Simulation summary

We ran r²SCAN on tungsten carbide (WC) (space group #187) (WC-type structure, in shear on (10-10) along [0001], other stresses relaxed) and found that its strain normal to the plane (at 1.4% shear strain) is 0.0 %, its strain normal to the plane (at 3.5% shear strain) is 0.1 %, its strain normal to the plane (at 7% shear strain) is 0.4 %, its strain normal to the plane (at 10.5% shear strain) is 0.9 %, its strain normal to the plane (at 12.2% shear strain) is 1.3 % and its strain normal to the plane (at 14% shear strain) is 1.7 %.

When a periodically ordered alloy containing 1 N_Si per 16 Si lattice sites in silicon (Si) (space group #227) (neutral Si15N cell of symmetry R3m, in shear on (111) along [11-2], other stresses relaxed) is calculated with r²SCAN (remark: the structure may change to another form before the highest stress; the cell distorts with no load, and only one orientation of that was followed), the strain normal to the plane (at 16.6% shear strain) is -1.3 %, the strain normal to the plane (at 20.1% shear strain) is -1.4 %, the strain normal to the plane (at 23.6% shear strain) is -1.5 %, the strain normal to the plane (at 27.1% shear strain) is -1.7 %, the strain normal to the plane (at 30.6% shear strain) is -2.0 % and the strain normal to the plane (at 34.1% shear strain) is -2.3 %.